First-principles data

Task: estimate the LDA result for rhombohedral As₂SSe₂ [R3̄m, No. 166].
Answer: formation enthalpy -0.21 eV atom⁻¹

Q: What does r²SCAN give for Mg2La2Pd [I4/mmm] (+3% biaxial strain in the (001) plane, other dimensions held) (remark: doubtful)?
A: The density of states within about 0.2 eV of the Fermi energy is 0.700 states/eV per atom.

Task: estimate the GFN1-xTB (tight binding) result for trigonal SiGe [P3m1, No. 156] (biaxially strained by +1.5% in the (0001) plane).
Answer: lowest zone-center optical phonon frequency (negative if imaginary) 49.29 cm⁻¹

Q: What does GGA-PBEsol give for ZrGa2Al [P4/mmm]?
A: The incompressibility is 106 GPa.

Task: estimate the GGA-PBEsol result for orthorhombic TaTlCsSI₅ [Imm2, No. 44].
Answer: calculated energy band gap 0.74 eV

Task: estimate the HSE03 result for omega-Fe [P6/mmm, No. 191].
Answer: density of states within about 0.2 eV of the Fermi energy 0.459 states/eV per atom, spin polarization P close to the Fermi level -50.36 % and max. atomic spin moment m_s 3.272 μB
When Fe (γ (fcc)) is measured, the ordered moment is 0.7 μB (for Fe, precipitates in fcc copper, 1.5-4.6 K, neutron diffraction).

Q: What does PBEsol+U give for Mg2Be3S4Se [Imm2]?
A: The effective mass of electrons is 0.43 m₀.

Task: estimate the SCAN result for tetragonal BaGe₃Si [I4mm, No. 107].
Answer: density of states within about 0.2 eV of the Fermi energy 0.380 states/eV per atom

Q: What does GGA-PBEsol give for La2CuGe [Fm-3m]?
A: The incompressibility is 64 GPa.

Task: estimate the LDA result for rhombohedral CdPSe₃ [R3̄, No. 148].
Answer: V/N 23.4 Å³ per atom

Task: estimate the HSE result for CuHf2Bi3 [P-4m2].
Answer: formation enthalpy -0.15 eV atom⁻¹

Q: What does r²SCAN give for rock-salt InTe (remark: without LO-TO splitting)?
A: The highest-frequency Γ mode without LO–TO splitting is 82 cm⁻¹.